W on N's site in free-standing monolayer h-BN | rev-vdW-DF2 | equilibrium charge state at midgap: 0.00 e
non-crystalline SiO2 with 4.1 surface OH groups per square nanometer, inhibitor layer of chlorotrimethylsilane (bound by SiMe3Cl + H* → SiC3H9* + HCl), simulation cell cross-section 1.45 nm² | r²SCAN+rVV10 (remark: this method missed its lab check on layers' densities and losses; one patch of a glass that a learned potential made; the slab has a lower form; this layer may not form) | reaction energy per molecule for raising the grafting density from 0 to 0.7 nm⁻²: -0.34 eV | reaction energy per molecule for raising the grafting density from 0.7 to 1.4 nm⁻²: -0.32 eV | reaction energy per molecule for raising the grafting density from 1.4 to 2.1 nm⁻²: -0.09 eV | reaction energy per molecule for raising the grafting density from 2.1 to 2.8 nm⁻²: 0.06 eV | reaction energy per molecule for raising the grafting density from 2.8 to 3.4 nm⁻²: 0.27 eV
monoclinic HfO2, Na substituting for Hf (NaHf), spin magnetic moments of 1 and 0 μB in charge states 0 and -1, respectively, metastable in charge state 0 | HISS | total mass-weighted distortion ΔQ (0/-1): 3.34 amu^½ Å | ΔR_max between charge states 0 and -1: 0.17 Å
InGaZnO4 quenched into the amorphous state at 270 K ps⁻¹, O atom (bonded to 1 In, 1 Ga and 1 Zn; 3.12 Å from the defect) at interstitial H (charge -1; as a hydroxyl; nearest metals Zn at 2.4 Å, Zn at 2.5 Å, Ga at 2.5 Å, Zn at 2.9 Å and Zn at 3.1 Å) | r2SCAN meta-GGA (remark: not checked against measurements; a learned potential made the glass; metals trap two of the electrons, and in HSE06 such forms are almost never as stable as charge +1; without the cell's charged background, about 0.2 eV higher per unit of positive charge; with the core hole its sign may differ) | O 1s BE shift (initial state only) vs. mean O BE of the defect-free film: -0.26 eV | initial-state oxygen 1s core-electron binding energy minus that of the same atom without the defect: 0.18 eV
cleavage of the ReBr–Br bond in gas-phase ReBr2 | B2GP-PLYP-D3(BJ)//ωB97X-D3(BJ) (remark: not checked against measurements; a ground state's spin is unsure) | D_0: 4.17 eV
amorphous In-Ga-Zn oxide (In:Ga:Zn = 2:3:1), In atom (neighbours O at 2.08, 2.09, 2.10 and 2.18 Å; nearest metal Ga at 2.96 Å; 1.67 Å from the defect) with the most spin in its sphere at an O vacancy holding one H (charge 0; as H on metal; the missing O was bonded to 2 In and 2 Ga; nearest metals In at 1.7 Å, Zn at 1.8 Å, Ga at 2.2 Å, Ga at 3.2 Å and Ga at 3.6 Å) | r2SCAN meta-GGA (remark: a learned potential made the glass; it may ionize in a larger cell; this form is never the stable one in HSE06) | local s spin magnetization inside the PAW sphere: 0.054 electrons | α minus β p-electron population in the atom's PAW sphere: 0.057 electrons | spin-up minus spin-down d occupation in the atom's PAW sphere: 0.018 electrons
hydrogenated amorphous silicon nitride (a-SiN:H, 20 at.% H, Si44N62H26 supercell), one Ne atom, at the diffusion-path bottleneck for a single cell, surrounding ring of 6 Si and 6 N, nearest atom of the undisturbed glass 1.18 Å from the centre, closest gas–glass pair Ne–H at 1.85 Å | transition-state theory on r²SCAN+rVV10 (remark: not checked against measurements; the glass is a bond-switching model; uncertain by an order of magnitude or more; a real film may be far more permeable) | cell-specific log10 permeability (mol/(m s Pa), dilute gas, T = 25 °C): -45.7 | cell-specific log10 permeability (mol/(m s Pa), dilute gas, T = 200 °C): -33.9 | cell-specific log10 permeability (mol/(m s Pa), dilute gas, T = 400 °C): -27.9
amorphous In2O3 (a-In2O3), O atom (of a hydroxyl; neighbours In at 2.20 Å (which has 5 O), In at 2.21 Å (5 O), In at 2.62 Å (6 O); H at 0.995 Å; 1.0 Å from the defect) at interstitial H (charge +1; as a hydroxyl; nearest metals In at 2.6 Å, In at 2.7 Å, In at 2.8 Å, In at 2.9 Å and In at 3.1 Å) | LAK with a full core hole on r²SCAN geometries (remark: such values missed their lab check; a learned potential made the glass) | shift in the O K-edge absorption threshold with respect to the same atom without the defect: 2.27 eV | ΔE_centroid (O K-edge XAS, relative to the same atom without the defect): 1.14 eV